Simulation summary

Formula; Symmetry; System; Functional; Result
Hf2Se (dihafnium selenide); #129; -; r²SCAN+rVV10; formation energy -0.88 eV per atom
SrCu7O12; #204; -; DFT-r2SCAN; "largest atomic magnetic moment 0.57 μ_B; saturation magnetic polarisation Js 0.00 T; modulus of the electron spin polarization P(EF) 0.00 %; magnetic energy difference ΔE = E_other − EFM (lowest-energy other order) -31 meV per magnetic atom"
Sc5Te2; #63; (001) facet; DFT-PBEsol; E_surf 1.02 J m⁻²
Hf2Nb2Rh; #139; La at infinite dilution; DFT-r2SCAN; "E_sol(La) 1.42 eV; enthalpy of dissolution per La atom at saturation 1.48 eV; volume change per La solute atom 8.8 Å3"